Calculated properties

Calculations on an In antisite on the P site in indium phosphide (net spin 0 μB at charge +4 and 1 μB at charge +3) with HISS (remark: one charge is never the lowest (negative U)) yield a mass-weighted displacement ΔQ between the charge states (+4/+3) of 7.23 amu^½ Å and a largest displacement of an atom between the charge states (+4/+3) of 0.55 Å.
With r2SCAN on HSE06 geometries, we obtain for Rh on Al's site in α-Al2O3 (space group R-3c) (charge -2, spin 1, about C3 symmetry, nucleus: O with 4 Al at 1.84 to 2.00 Å, 4.83 Å from the atom with the most spin, mean of 3 alike) a quadrupole coupling eQVzz/h of ¹⁷O of 2.93 MHz and a net spin on the atom (in its Voronoi cell) of 0.003 electrons.
With transition-state theory with Eckart tunneling on ωB97M-V//ωB97X-D3(BJ), we obtain for the gas-phase protolysis Rh(EtCp)(chd) + PH3 → Rh(PH2)(chd) + EtCpH (EtCpH: 1-ethylcyclopentadiene, chd: 1,3-cyclohexadiene) (remark: this method missed its lab check on rates) a log10 of the reaction probability per collision (100 °C, high-pressure limit) of -23.1, a log10 of the reaction probability per collision (200 °C, high-pressure limit) of -19.2, a log10 of the reaction probability per collision (300 °C, high-pressure limit) of -16.6 and a log10 of the reaction probability per collision (400 °C, high-pressure limit) of -14.8.
With HISS + one-dimensional multiphonon theory with HSE06 coupling, we obtain for substitutional Co on the Ti site in rutile (titanium dioxide) (net spin 4 μB at charge -1 and 3 μB at charge -2) (remark: the spin is unsure; depends on the cell's size; depends on where the coupling is taken; such values missed their lab check badly, and real capture can be far faster) a direct multiphonon capture cross-section at 300 K (electron capture at charge -1) of 3.2e-22 cm².
With harmonic transition-state theory on RPBE//rev-vdW-DF2, we obtain for the reaction MoCp2* + H* → Mo(Cp)* + CpH* on Mo(321) (remark: an adsorbate's ring lies on the surface, and has nearly left its metal; the saddle is only one stage's, and another may be higher; the barrier may be far too high, as the path may not begin at the reactant's lowest pose; DFT didn't follow the whole path; the saddle is mainly another motion than the bond's breaking) a log10 of the forward rate constant in s⁻¹ (200 °C, per site at unit coverages) of -2.7, a log10 of the forward rate constant in s⁻¹ (300 °C, per site at unit coverages) of 0.0 and a log10 of the forward rate constant in s⁻¹ (400 °C, per site at unit coverages) of 2.0.
Calculations on the Au–C complex (Au_Si–C_Si) in silicon (in its lowest form at each charge) with hybrid DFT (HSE06) yield a change in formation energy at a hydrostatic volume change of -1.5% (charge +1, Fermi level at the valence band top) of -205 meV, a change in formation energy at a hydrostatic volume change of +1.5% (charge +1, Fermi level at the valence band top) of 196 meV, a change in formation energy at -2% biaxial strain in the (001) plane in the most favourable orientation (charge +1, Fermi level at the valence band top) of -340 meV, a change in formation energy at +2% biaxial strain in the (001) plane in the most favourable orientation (charge +1, Fermi level at the valence band top) of 439 meV, a change in formation energy at -1% strain under uniaxial stress along [110] in the most favourable orientation (charge +1, Fermi level at the valence band top) of -85 meV and a change in formation energy at +1% strain under uniaxial stress along [110] in the most favourable orientation (charge +1, Fermi level at the valence band top) of 39 meV.
Calculations on a shorted capacitor of tetragonal (P4mm) BaTiO3 (001) on SrO-ended SrRuO3(001) and under Ir(001) (17 cation planes thick, ending in TiO2, cubic perovskite SrRuO3 and fcc Ir strained to fit the film, abrupt single-domain model, polarized away from the top interface, reached by spontaneous reversal from the opposite polarity) with r2SCAN+rVV10 (remark: not checked against measurements; sensitive to spin; a band edge is near the Fermi level in r2SCAN+rVV10, so carriers may spill into the film) yield an electric displacement field in the film's middle of 30.9 μC/cm².
With DFT (r2SCAN), we obtain for a Ga atom (bonded to 4 O; to 5 O without the defect; 2.16 Å from the defect) at an O vacancy (charge +2; the missing O was bonded to 3 Ga; nearest metals Ga at 1.9 Å, Ga at 2.2 Å, Ga at 2.8 Å, Ga at 3.0 Å and Ga at 3.3 Å) in amorphous In-Ga oxide (In:Ga = 1:5) (remark: such values missed their lab check; a learned potential made the glass; includes a lasting rearrangement of the glass) a quadrupole coupling C_Q of ⁷¹Ga of -15.2 MHz and a field-gradient asymmetry η of 0.71.
With RPBE//r2SCAN+rVV10, we obtain for the reaction Sr* + 2 F* + 2 PEt3(g) → Sr vacancy + SrF2(PEt3)2(g) at a top Sr atom (originally bonded to 7 F) on (111) facet of SrF2 (1.29 nm² cell) (remark: not checked against measurements) an overall reaction energy per atom removed of 4.24 eV.
Calculations on one impact of a neutral 15 eV Ar atom on WSe2 in the monolayer limit (incident along the normal, aimed at a point 0.1 Å from the highest W atom, on a line that passes 1.84 Å from Se at the top and 1.87 Å from Se at the top, slab at 0 K, at the moment of the greatest force on the projectile) with r2SCAN+rVV10 on r2SCAN geometries (remark: not checked against measurements; one trajectory, not a mean) yield a potential energy (relative to the slab at rest and the projectile far away) of 11.04 eV.
With transition-state theory on r2SCAN+rVV10, we obtain for the reaction SiCl3* → SiCl2* + Cl* (further dissociation; following Si2Cl6 → SiCl3* + SiCl3*; the grafted Si is bonded to one Ge of the surface; SiCl3 = trichlorosilyl) on Ge(100)-p(2×2) with tilted dimers and no adsorbates (1.28 nm² cell) (remark: not checked against measurements; the saddle may be that of another motion) a log10 of the rate constant of crossing the barrier in s⁻¹ (100 °C) of -1.8, a log10 of the rate constant of crossing the barrier in s⁻¹ (200 °C) of 1.5, a log10 of the rate constant of crossing the barrier in s⁻¹ (300 °C) of 3.5 and a log10 of the rate constant of crossing the barrier in s⁻¹ (400 °C) of 5.0.
With rev-vdW-DF2, we obtain for a Ti monomer on bare NiAl(110) (remark: the same calculation in r2SCAN+rVV10 missed its lab check on metal adatoms) an adsorption energy from the free atom (negative if bound) of -4.127 eV.
Calculations on a bilayer of GaSe-type Ga2SSe (Se-Ga-Ga-S from the bottom) on GaSe in AbbA BaaB stacking (sites lettered from the bottom, anions in capitals, strained to a common lattice) with optB86b-vdW (remark: not checked against measurements) yield a valence band maximum relative to the vacuum above of -5.970 eV and a conduction band minimum relative to the vacuum above of -4.395 eV.
Calculations on substitutional Pt on the Nb site in B-niobium pentoxide (in the growth that favours it most, with chemical potentials relative to the elements of 0 eV for Pt and -7.36 eV for Nb) with r2SCAN with HSE06 band edges (remark: not checked against measurements) yield a formation energy with Fermi level at valence band top (charge +2) of -0.18 eV, a formation energy with Fermi level at valence band top (charge +1) of 0.83 eV, a formation energy with Fermi level at valence band top (charge 0) of 2.13 eV, a formation energy with Fermi level at valence band top (charge -1) of 3.74 eV and a formation energy with Fermi level in mid gap of 1.71 eV.
Calculations on CoSi2(110), Co/Si-terminated: cyclo[C(CH2CH3)CH2CH2CH2CH2]* → cyclo[C(CH2CH3)CH2CH2CH2CH]* + H* with r2SCAN+rVV10//rev-vdW-DF2 (remark: not checked against measurements) yield a reaction energy (each species adsorbed separately) of -0.34 eV.
With r2SCAN+rVV10, we obtain for the band of the symmetric W-F stretch of F bonded to Ru and W (one mode per cell) at the reacting site after the step WF5* → WF4* + F* (earlier: WF6 dissociates at its bond to F) on clean Ru(0001) surface (1.0 nm² cell) (remark: such values missed their lab check in r2SCAN+rVV10; the product may have lower forms) a harmonic wavenumber of 555 cm-1.
Calculations on the Zr–vacancy complex (Zr_Al–Vac_Al) in aluminum nitride (charge 0, spin 1, about Cs symmetry, nucleus: Zr with 5 N at 1.95 to 2.57 Å, part of the defect, 4.27 Å from the atom with the most spin) with hybrid DFT (HSE06) (remark: the isotropic part lacks core polarization) yield an axial ⁹¹Zr hyperfine coupling b (A∥ = a + 2b) of -0.24 MHz.
With harmonic transition-state theory on optB88-vdW//rev-vdW-DF2, we obtain for I loss from SiI3* to give SiI2* and I* on the Si-terminated (210) facet of HfSi (axis convention b < c < a) (remark: the same calculation in rev-vdW-DF2 missed its lab check on barriers; an adsorbate has partly split; further bonds break past the saddle) a log10 of the forward rate constant in s⁻¹ (200 °C) of 12.2, a log10 of the forward rate constant in s⁻¹ (300 °C) of 12.2 and a log10 of the forward rate constant in s⁻¹ (400 °C) of 12.2.
With optB88-vdW//rev-vdW-DF2, we obtain for IrO adsorbed on Ir(100) (remark: the same calculation in rev-vdW-DF2 missed its lab check) a formation energy (against Ir(s), H2O(g) and H2(g)) of 0.13 eV.
Calculations on O_i near the SiO2/4H-SiC interface, polar (0001) and (000-1) faces (5.0 Å into the amorphous SiO2 from interface 2, the C face, (000-1), of 4H-SiC against SiO2, bonded to 2 Si at charge 0, bonded to 2 Si at charge -2) with HISS (remark: one site in one model; shallow levels aren't counted; includes a wider rearrangement of the stack; the defect moves or rebonds away from this site; its depth differs with its charge) yield a stable charge with the Fermi level at the VBM of 4H-SiC of 0.00 e and a stable charge with the Fermi level at the CBM of 4H-SiC of -2 e.
With r2SCAN with half a core hole, we obtain for an O atom (neighbours Zn at 2.01 Å (which has 4 O), Zn at 2.04 Å (5 O), In at 2.16 Å (6 O), In at 2.17 Å (5 O)) in amorphous ternary oxide containing indium and zinc in a mole ratio of 1 to 2 (defect-free, quenched sample 6, 1 eV broadening, energy scale calibrated to ZnO's measured peak) (remark: such values missed their lab check; a learned potential made the glass) an onset of the O K-edge absorption (where the cross-section reaches 0.25 Mb) of 531.52 eV, a centroid of the O K-edge absorption (over 528 to 548 eV) of 538.66 eV, a peak energy of the O K-edge absorption (1st of 3 peaks) of 533.6 eV, a peak energy of the O K-edge absorption (2nd of 3 peaks) of 537.4 eV and a peak energy of the O K-edge absorption (3rd of 3 peaks) of 539.1 eV.
Calculations on the Ca–Si complex (Ca_Zr–Si_Zr) in m-zirconia (charge -2, C1 symmetry, local vibrational mode: the 2nd highest of 3) with PBEsol at r2SCAN's lattice (remark: its lab check passed, but had no case like this) yield a harmonic wavenumber of 842 cm-1.
With r2SCAN with semicore states, we obtain for a Zn atom (bonded to 4 O at 1.93 to 2.09 Å) in amorphous In-Zn oxide (In:Zn = 2:1) (defect-free, quenched sample 5) (remark: such values missed their lab check; a learned potential made the glass) a quadrupole coupling C_Q of ⁶⁷Zn of 30.3 MHz.
Calculations on gaseous WO2Cl (name: chlorodioxotungsten) with binary-encounter-Bethe (BEB) theory on G0W0 levels//ωB97X-D3(BJ) (remark: not checked against measurements) yield a peak total electron-impact ionization cross section of 10.6 Å² and an electron energy at the peak of the ionization cross section of 83 eV.
Calculations on Cl_O in amorphous In-Ga-Zn-O (In:Ga:Zn = 2:3:1) (at an O site originally bonded to Ga at 1.88 Å, Ga at 2.02 Å, Zn at 2.12 Å, In at 2.22 Å) with HSE06 (relaxed in HSE06) (remark: a learned potential made the glass; not checked against measurements; one site in one model; includes a lasting rearrangement of the glass) yield a Fermi level, counted upwards from the conduction band minimum, at which the ion takes two electrons and parts into a neutral O vacancy and a distant ion (charge +1) of 0.46 eV.
Calculations on the gas-phase dissociative ionization e⁻ + Pt(CO)3(CNMe) → Pt(CO)2(CNMe)⁺ + CO + 2 e⁻ (CNMe: methyl isocyanide) with r2SCAN-D4//ωB97X-D3(BJ) (remark: not checked against measurements) yield a thermochemical threshold energy at 0 K of 8.42 eV.
Calculations on the F–H complex (F_O–H_i) in zircon-type ZrSiO4 (charge 0, C1 symmetry, local vibrational mode: the 3rd highest of 4, in a phonon gap) with DFT (r2SCAN) (remark: its lab check passed, but had no case like this) yield an isotope shift of the harmonic wavenumber (D in place of the defect's H) of -11.1 cm-1 and a harmonic H/D wavenumber ratio (D in place of the defect's H) of 1.013.
With RPBE on rescaled rev-vdW-DF2 geometries, we obtain for inward transport of atomic nitrogen at the silicon-terminated (111) facet of TiSi2 in the C54 structure (axes a < b < c, 1.5 N atoms/nm², from its most stable site up to 2.15 Å deep to that 2.15 to 4.3 Å deep) (remark: not checked against measurements; the clean surface is partly reconstructed; not the effective barrier, as the route passes a lower minimum that would trap the atom) an energy of the saddle point relative to the starting site (without zero-point energy) of 1.34 eV.
Calculations on interstitial Ta in Ga3AlP4 (space group P-43m) (an ordered alloy) with G0W0 from r2SCAN + r2SCAN relaxation energies (remark: a lower state may be missing; spin-orbit coupling matters here, and is left out; less sure for a partly filled d or f shell; not converged with the cell's size; not checked against measurements) yield a transition level above valence band (0/-1) of 2.13 eV.
Calculations on Al(CH3)2Cl* → Al(CH3)Cl* + CH3* on Cp-precovered (3.0 nm⁻²) Al/Sc-terminated Al3Sc(111) (2.03 nm² cell) with harmonic transition-state theory on optB88-vdW//rev-vdW-DF2 (remark: the same calculation in rev-vdW-DF2 missed its lab check on clean surfaces' barriers; the surface itself rearranges; may include a further rebuilding of the surface; any barrier to entering the layer is left out; may be too fast, as any rise to the separated fragments isn't counted) yield a log10 of the reaction probability per collision from the gas (300 °C, if the layer doesn't block it) of -5.9.
Calculations on the reaction GeH3SiH3(g) + H* → SiH3* + GeH4(g) (exchange with a surface group; the molecule's Si atom gives one of its own H atoms to the leaving group, and takes the surface's) at a surface Ge atom next to Si on H-passivated Si(001)-2×1 (2.36 nm² cell) with transition-state theory on RPBE//r2SCAN+rVV10 (remark: not checked against measurements) yield a log10 of the rate of crossing the barrier in s⁻¹ (from the gas at 1 Torr, per free site, 400 °C) of -12.5, a log10 of the rate of crossing the barrier in s⁻¹ (from the gas at 1 Torr, per free site, 600 °C) of -9.0, a log10 of the rate of crossing the barrier in s⁻¹ (from the gas at 1 Torr, per free site, 800 °C) of -6.7 and a log10 of the rate of crossing the barrier in s⁻¹ (from the gas at 1 Torr, per free site, 1000 °C) of -5.1.
With DD-PBE0 on HSE06 geometries, we obtain for substitutional Cu on the Hf site in hafnon (hafnium silicate) (charge -1, spin 1, about C2v symmetry, nucleus: Hf with 8 O at 2.12 to 2.29 Å, 3.45 Å from the atom with the most spin, mean of 2 alike) a net spin on the atom (in its Voronoi cell) of 0.000 electrons.